First-principles data

TaNb2AlB8 (P6/mmm) by r²SCAN => calculated energy gap 0.0 eV